DFT results

NiSi (MnP-type), (110) twin boundary, As on Si site, Si substitutional site, 1.0 Å off the boundary plane, 1 solute/0.68 nm² by r²SCAN (remark: not checked against measurements) -> solute segregation energy, referenced to a substitutional site in bulk NiSi (negative values favour segregation) 0.05 eV